Computed values

Within DFT (PBE), Ag3Fe [Pm-3m] (remark: not the ground state; doubtful) is found to have a mixing energy relative to Ag and Fe in the Fm-3m structure of 320.8 meV/atom.